Computed values

Within r2SCAN+D3(BJ)-ATM, Pt₃RhBa₈ [R3̄m] is found to have a density of states within about 0.4 eV of the Fermi level of 0.583 states/eV per atom.